Simulation summary

Task: estimate the DFT (r2SCAN) result for a Zn atom (bonded to 4 O at 1.90 to 2.30 Å) in amorphous InGaZnO4 of low density (5.24 g/cm³) (defect-free, quenched sample 6) (remark: such values missed their lab check; a learned potential made the glass).
Answer: C_Q(⁶⁷Zn) 36.9 MHz and quadrupolar asymmetry 0.47